First-principles data

With HSE06, we obtain for Pb2As2O7 (C2/m) a calculated band-gap energy of 3.58 eV.
With r2SCAN+rVV10, we obtain for Ge2TeSe (R3m) a magnetic moment of 0.00 Bohr magnetons per atom.
Calculations on the (110) surface of Mn4SiBi2 (I4/mcm) with r²SCAN yield a γ_surf of 0.55 J m-2.
Calculations on a (201)-oriented surface of GeSi5Ta3 (C2, #5) with r²SCAN (remark: on (201), next to Ta) yield a r2SCAN activation energy for N2 dissociation from the gas phase of 0.71 eV.
With r²SCAN, we obtain for Ca15Hf2O48Tc2Ti13 (P1, #1) an average volume per atom of 11.4 Å³/atom.
With PBEsol, we obtain for Al2Rh (I4/mmm, #139) a G of 50 GPa and a Young's modulus of 137 GPa.
With RPBE, we obtain for a (131)-oriented surface of Ge2LaNi (Cmcm, #63) (slab: large) an E_ad of H using RPBE of -0.09 eV, a CO adsorption energy (RPBE) of -1.43 eV and an E_ads(H) − E_ads(CO) (RPBE) of 1.34 eV.
Calculations on Hg2Pd (P4/mmm, #123) with r²SCAN yield an E_f of -0.18 eV/atom.
With r2SCAN+rVV10, we obtain for K5Pd7Sc5Te19 (P3m1, #156) a magnetic moment of 0.00 Bohr magnetons per atom.
With r²SCAN, we obtain for BaSr2O3 (Immm) (remark: without LO-TO splitting) a top zone-centre optical mode of 352 cm⁻¹.
With r²SCAN, we obtain for La3Ni4Th (P3m1, #156) an average volume per atom of 25.6 Å³/atom.
With r²SCAN, we obtain for the (013) surface of TlSc3O5 (Pnma) a γ_surf of 0.78 J m-2.
With r²SCAN, we obtain for Ca2HfO4 (P-62m) an E_f of -3.50 eV/atom.
Calculations on Hf7Ni8Sb4Sn4 (I-4m2, #119) with the study of doping limits (r2SCAN+rVV10, against HSE06's band edges) yield an E_F − E_V at the p-type doping limit of 0.69 eV and an n-type doping limit (E_CBM − E_F) of -0.50 eV.
Calculations on La3BiO6 (R-3) with r2SCAN+rVV10 yield an average volume per atom of 18.0 Å³/atom.
With the study of a defect (r2SCAN, against HSE06's band edges), we obtain for interstitial Ag in TiO2-OI (Pbca) an energy of formation of the defect with the Fermi energy at the gap centre, in the growth limit that favours it of 4.74 eV and an Ag_i formation energy (E_F at midgap, elemental Ag reference) of 4.74 eV.